Compound & Space group & Case & Theory & Result \\
\hline
hexagonal Nb$_{4}$AgSnC$_{2}$ & #187 & neutral Ag vacancy, 32-atom cell, chemical potentials of the pure elements & PBEsol & defect formation enthalpy ΔH$_{f}$ 1.85 eV \\
orthorhombic Ni$_{2}$Pt$_{2}$Al$_{5}$Si$_{3}$ & #42 & - & MACE-MPA-0 (machine-learned potential) & formation energy per atom -0.64 eV per atom \\